Computed values

| Crystal | Space group | System | Functional | Result |
|---|---|---|---|---|
| In4Ga3As7 | R3m, #160 | - | PBEsol | ΔE_f -0.22 eV/atom |
| ordered Ge0.25Si0.75 | P2/m, #10 | -0.8% (100) biaxial strain | GFN1-xTB (tight binding) | mean atomic volume 22.3 Å3/atom |